Calculated properties

* N(Ga)2(Al) dangling-bond defect near the interfaces of SiO2 with the polar faces of Al0.25Ga0.75N, 0.8 Å into the Al0.25Ga0.75N from interface 2, the N face, (000-1), of Al0.25Ga0.75N against SiO2, total charge 0, reaction: N• + H2 → N-H + H: HSE06 hybrid DFT (remark: one path at one site in one model; the start is hardly a minimum; the reactants have a lower arrangement; not checked against measurements) energy of the initial state relative to the neutral dangling bond alone and H2 in the gas 0.63 eV
* N dangling bond with three Ga back bonds close to the interface of Al2O3 on (0001) GaN, 1.1 Å into the GaN from interface 2, the N face, (000-1), of GaN against Al2O3, total charge 0, reaction: N• + H2 → N-H + H: r2SCAN meta-GGA (remark: one path at one site in one model; the start was held apart, and is no minimum; the released atom ends up bonded, not free; not checked against measurements) energy of the initial state relative to the neutral dangling bond alone and H2 in the gas 0.60 eV
* Si dangling bond (backed by three O) near the interface of nitrided SiO2 on Si0.75Ge0.25(110) strained to Si, 6.1 Å into the amorphous SiO2 from interface 1, total charge 0, reaction: Si• + H2 → Si-H + H: HISS (remark: one path at one site in one model; the same calculation in HSE06 missed its lab check) energy of the initial state relative to the neutral dangling bond alone and H2 in the gas 0.02 eV, energy of the transition state relative to the neutral dangling bond alone and H2 in the gas 0.48 eV, energy of the final state relative to the neutral dangling bond alone and H2 in the gas 0.27 eV, reaction energy from separated reactants to separated products 0.24 eV
* As DB with one Al, one Ga and one In back bond near the Al2O3/As-terminated In0.5Ga0.5As(001) interface, 1.1 Å into the In0.5Ga0.5As from interface 1, the upper As-terminated (001) face of In0.5Ga0.5As against Al2O3, total charge 0, reaction: As• + H2 → As-H + H: RPBE (remark: one path at one site in one model; the released atom ends up bonded, not free; not checked against measurements) energy of the initial state relative to the neutral dangling bond alone and H2 in the gas 0.68 eV, energy of the transition state relative to the neutral dangling bond alone and H2 in the gas 1.38 eV, energy of the final state relative to the neutral dangling bond alone and H2 in the gas 0.51 eV, reaction energy from separated reactants to separated products 2.02 eV
* unsaturated bond on a C atom bonded to three Si atoms, close to the interface of SiO2 on the polar faces of 4H-SiC, model 3, 0.8 Å into the 4H-SiC from interface 2, the C face, (000-1), of 4H-SiC against SiO2, total charge 0, reaction: C• + H2 → C-H + H: RPBE (remark: one path at one site in one model; the same calculation in HSE06 missed its lab check) energy of the initial state relative to the neutral dangling bond alone and H2 in the gas 1.15 eV, energy of the transition state relative to the neutral dangling bond alone and H2 in the gas 1.18 eV, energy of the final state relative to the neutral dangling bond alone and H2 in the gas 1.12 eV, reaction energy from separated reactants to separated products 0.44 eV
* As dangling bond (backed by two Ga and one As) near the interface of Al2O3 on As-terminated GaAs(001), 1.2 Å into the GaAs from interface 1, the upper As-terminated (001) face of GaAs against Al2O3, total charge 0, reaction: As• + H2 → As-H + H: HISS (remark: one path at one site in one model; the dangling bond's spin starts on another atom; the released atom ends up bonded, not free; not checked against measurements) energy of the initial state relative to the neutral dangling bond alone and H2 in the gas -0.26 eV, energy of the final state relative to the neutral dangling bond alone and H2 in the gas -0.22 eV, reaction energy from separated reactants to separated products 1.57 eV
* Si dangling bond (three O back bonds) near the SiO2/Si(110) interface (model 2), 3.5 Å into the amorphous SiO2 from interface 1, total charge 0, reaction: Si• + H2 → Si-H + H: LC-ωPBE (remark: one path at one site in one model; the same calculation in HSE06 missed its lab check) energy of the initial state relative to the neutral dangling bond alone and H2 in the gas 0.12 eV, energy of the transition state relative to the neutral dangling bond alone and H2 in the gas 0.82 eV, energy of the final state relative to the neutral dangling bond alone and H2 in the gas 0.46 eV, reaction energy from separated reactants to separated products 0.39 eV
* a Si dangling bond (backed by two Si and one O) near the interface of HfO2/SiO2 on Si(001) (model 2), 0.5 Å into the Si from interface 4, the lower (001) face of Si against SiO2, total charge 0, reaction: Si• + H2 → Si-H + H: r²SCAN+rVV10 (remark: one path at one site in one model; the released atom ends up bonded, not free; the same calculation in HSE06 missed its lab check) energy of the initial state relative to the neutral dangling bond alone and H2 in the gas -0.11 eV, energy of the transition state relative to the neutral dangling bond alone and H2 in the gas 0.77 eV, energy of the final state relative to the neutral dangling bond alone and H2 in the gas -0.33 eV, reaction energy from separated reactants to separated products 0.99 eV
* near-interface Si dangling bond with three Si back-bonds at Al2O3/Si(001), 0.9 Å into the Si from interface 1, the upper (001) face of Si against Al2O3, total charge 0, reaction: Si• + H2 → Si-H + H: LC-ωPBE (remark: one path at one site in one model; the bonds that change differ from those named; the released atom ends up bonded, not free; the same calculation in HSE06 missed its lab check) energy of the initial state relative to the neutral dangling bond alone and H2 in the gas 0.36 eV, energy of the transition state relative to the neutral dangling bond alone and H2 in the gas 1.41 eV, energy of the final state relative to the neutral dangling bond alone and H2 in the gas -0.35 eV, reaction energy from separated reactants to separated products 1.22 eV
* Si(001) surface covered with Si4O5N2, Si dangling bond (backed by three Si, a model of the Pb1 centre) near the interface, 1.0 Å into the Si from interface 2, total charge 0, reaction: Si• + H2 → Si-H + H: r2SCAN meta-GGA (remark: one path at one site in one model; the released atom ends up bonded, not free; the same calculation in HSE06 missed its lab check) energy of the initial state relative to the neutral dangling bond alone and H2 in the gas 0.37 eV, energy of the transition state relative to the neutral dangling bond alone and H2 in the gas 1.30 eV, energy of the final state relative to the neutral dangling bond alone and H2 in the gas 0.80 eV, reaction energy from separated reactants to separated products 1.32 eV
* near-interface Ga dangling bond backed by three N, SiO2 on GaN(1-100), 0.7 Å into the GaN from interface 1, total charge 0, reaction: Ga• + H2 → Ga-H + H: r²SCAN+rVV10 (remark: one path at one site in one model; not checked against measurements) energy of the initial state relative to the neutral dangling bond alone and H2 in the gas 0.29 eV, reaction energy from separated reactants to separated products 1.27 eV
* N dangling bond bonded to two Si, close to the interface of Si3N4 on polar GaN faces, 4.8 Å into the amorphous Si3N4 from interface 2, the N face, (000-1), of GaN against Si3N4, total charge 0, reaction: N• + H2 → N-H + H: RPBE (remark: one path at one site in one model; not checked against measurements) energy of the initial state relative to the neutral dangling bond alone and H2 in the gas 0.84 eV, energy of the transition state relative to the neutral dangling bond alone and H2 in the gas 0.86 eV, energy of the final state relative to the neutral dangling bond alone and H2 in the gas 0.53 eV, reaction energy from separated reactants to separated products 0.18 eV
* near-interface Ge dangling-bond defect backed by one Ge and two Si at SiO2 on relaxed Si0.5Ge0.5(001), 0.9 Å into the Si0.5Ge0.5 from interface 1, total charge 0, reaction: Ge• + H2 → Ge-H + H: LC-ωPBE (remark: one path at one site in one model; the released atom ends up bonded, not free; the same calculation in HSE06 missed its lab check) energy of the initial state relative to the neutral dangling bond alone and H2 in the gas 0.06 eV, energy of the transition state relative to the neutral dangling bond alone and H2 in the gas 1.36 eV, energy of the final state relative to the neutral dangling bond alone and H2 in the gas 0.11 eV, reaction energy from separated reactants to separated products 1.12 eV
* trivalent Ge center back-bonded to two Ge atoms and one O atom near the Ge(001)/GeO2 interface, 0.9 Å into the Ge from interface 1, total charge 0, reaction: Ge• + H2 → Ge-H + H: RPBE (remark: one path at one site in one model; the released atom ends up bonded, not free; not checked against measurements) energy of the initial state relative to the neutral dangling bond alone and H2 in the gas 0.79 eV, energy of the transition state relative to the neutral dangling bond alone and H2 in the gas 2.24 eV, reaction energy from separated reactants to separated products 1.94 eV
* near-interface Ge dangling bond with three Ge back-bonds at SiO2/Ge(001), 1.1 Å into the Ge from interface 2, total charge 0, reaction: Ge• + H2 → Ge-H + H: r²SCAN+rVV10 (remark: one path at one site in one model; not checked against measurements) energy of the initial state relative to the neutral dangling bond alone and H2 in the gas -0.12 eV, reaction energy from separated reactants to separated products 1.53 eV
* N(Al)2(Ga) dangling-bond defect near the interfaces of Si3N4 with the polar faces of Al0.25Ga0.75N, 0.8 Å into the Al0.25Ga0.75N from interface 2, the N face, (000-1), of Al0.25Ga0.75N against Si3N4, total charge 0, reaction: N• + H2 → N-H + H: r²SCAN+rVV10 (remark: one path at one site in one model; the released atom ends up bonded, not free; the start is hardly a minimum; the H2 is bound to the site; not checked against measurements) energy of the initial state relative to the neutral dangling bond alone and H2 in the gas 0.23 eV